{"compound": "tetragonal La2PdSn", "space_group": "P4/mmm, tetragonal", "method": "vdW-DF-C09", "remark": "doubtful: it includes the strain energy of another functional's geometry", "mixing enthalpy with respect to Pm-3m Pd3Sn and Pm-3m La3Sn [meV per atom]": -137.4}
{"compound": "tetragonal LaPd5Sn2", "space_group": "I4/mmm, tetragonal", "method": "LAK", "remark": "doubtful: it includes the strain energy of another functional's geometry", "mixing enthalpy with respect to Pm-3m Pd3Sn and Pm-3m La3Sn [meV per atom]": -73.92}
{"compound": "tetragonal La5PdSn2", "space_group": "I4/mmm, tetragonal", "method": "DFT-PBEsol", "remark": "doubtful: the cell and its end members may not have kept one structure", "mixing enthalpy with respect to Pm-3m Pd3Sn and Pm-3m La3Sn [meV per atom]": 12.82}